At the LAK on r2SCAN geometries level, a Ga atom (bonded to 4 O; 3.17 Å from the defect) at an O vacancy holding one H (charge +1; as H on metal; the missing O was bonded to 2 In and 1 Zn; nearest metals In at 2.0 Å, In at 2.1 Å, Zn at 2.2 Å, Zn at 3.1 Å and Ga at 3.2 Å) in amorphous InGaZnO4 of low density (5.24 g/cm³) (remark: such values missed their lab check; a learned potential made the glass) shows a C_Q(⁷¹Ga) of 22.3 MHz.